## W2RhPt6 (No. 12)
r²SCAN results
mean Bader atomic volume of tungsten: 13.0 Å3
mean Bader atomic volume of rhodium: 14.3 Å3
mean Bader atomic volume of platinum: 15.9 Å3

## PaTc2Al (P4/mmm)
r²SCAN results
imaginary part of the interband dielectric function at 3 eV: 24
imaginary part of the interband dielectric function at 5 eV: 15

## La3Al4 (No. 71)
r²SCAN results
average volume per atom: 28.2 Å³/atom

## IrAl6 (No. 63)
r²SCAN results
formation enthalpy: -0.37 eV/atom

## Zr2CrPt (No. 123)
r²SCAN results
density of states at the Fermi level with spin-orbit coupling: 0.75 per eV per atom
E_coh (SOC): 5.39 eV/atom

## Ag4ZnAl (No. 65)
r²SCAN results
reflectivity at 450 nm: 54 %
reflectivity at 550 nm: 63 %
reflectivity at 633 nm: 82 %
reflectivity at 650 nm: 84 %

## CrPd4Pt (No. 47)
r²SCAN results
bare plasma frequency ωpl: 3.79 eV
r.m.s. Fermi speed: 2.34 ×10⁵ m/s
product of electrical resistivity ρ and carrier mean free path λ: 9.63 ×10⁻¹⁶ Ω m²
minimum unscreened plasma frequency: 3.21 eV
ωp,max: 4.50 eV
ρ0λ along the best axis: 8.28 ×10⁻¹⁶ Ω m²

## Cs3Hg2CdCl9 (P-3m1)
r2SCAN+rVV10 results
minimum cadmium–chlorine bond distance d_min: 2.60 angstrom
minimum mercury–chlorine bond distance d_min: 2.64 angstrom
minimum cesium–chlorine bond distance d_min: 3.72 angstrom

## AgPb5Cl12 (No. 12)
r2SCAN+rVV10 results
n-type DOS effective mass: 9.9 mₑ
Nc at room temperature: 7.9e+20 per cm³
energy offset of the next same-spin conduction band: 2.33 eV
hole effective mass mp*: 38 mₑ
hole effective mass parallel to the layers: 30 mₑ
mdh*: 12 mₑ

## TiCr (P21/m)
r²SCAN results
first-neighbor distance r(Cr–Cr): 2.48 angstrom
minimum titanium–chromium bond distance d_min: 2.56 angstrom

## TaW2Mo3 (No. 123)
r²SCAN results
C11: 495 GPa
C12: 170 GPa
C13: 170 GPa
C33: 487 GPa
C44: 110 GPa
C66: 110 GPa

## LiVIrGa (No. 216)
HSE results
calculated band gap Eg: 1.02 eV

## Zr4CoAu (No. 124)
r²SCAN results
average Zr Bader charge: 0.87 e
average Co Bader charge: -1.90 e
average Au Bader charge: -1.59 e

## Ba5SrMg6 (No. 71)
r²SCAN results
average volume per atom: 41.1 Å³/atom

## C4H6CoN14 (No. 2)
r2SCAN+rVV10 results
formation enthalpy: 0.22 eV/atom

## CaNi2Rh3 (No. 191)
r²SCAN results
Ca 3d partial density of states at the Fermi level per eV per Ca atom: 0.15
Ni 3d partial density of states at the Fermi level per eV per Ni atom: 1.10
Rh 4d partial density of states at the Fermi level per eV per Rh atom: 1.13

## LaMgGaGe2 (No. 156)
r²SCAN results
reflectivity at 450 nm: 54 %
reflectivity at 550 nm: 47 %
reflectivity at 633 nm: 48 %
reflectivity at 650 nm: 48 %

## TiMoGe (No. 59)
r²SCAN results
average volume per atom: 15.9 Å³/atom

## Ca2ZnF6 (P21/c)
r2SCAN + SOC results
valence-band spin splitting Δv: 0.00 meV
valence-band spin-splitting coefficient α: 0.00 eV Å
spin splitting of the conduction band: 0.00 meV
linear spin-splitting coefficient of the conduction band: 0.00 eV Å

## Fr2EuP2O7 (No. 15)
r²SCAN results
energy above the convex hull: 0.0 meV per atom
crystallographic density Dx: 5.98 g/cm^3
formation energy with SOC: -2.650 eV/atom

## Ba2EuNbO6 (Fm-3m)
r²SCAN results
saturation magnetization: 0.45 T

## ScZrPdIn (No. 99)
r²SCAN results
CIELAB lightness: 77
CIELAB a*: -1
color parameter b*: 7
CIE 1976 a,b chroma: 7

## Sc5Nb (No. 65)
r²SCAN results
bare plasma frequency ωpl: 2.30 eV
r.m.s. Fermi speed: 2.10 ×10⁵ m/s
product of electrical resistivity ρ and carrier mean free path λ: 21.1 ×10⁻¹⁶ Ω m²
minimum unscreened plasma frequency: 2.04 eV
ωp,max: 2.48 eV
ρ0λ along the best axis: 17.8 ×10⁻¹⁶ Ω m²

## SrNi5Sb2 (No. 71)
r²SCAN results
average Sr Bader charge: 1.34 e
average Ni Bader charge: -0.22 e
average Sb Bader charge: -0.13 e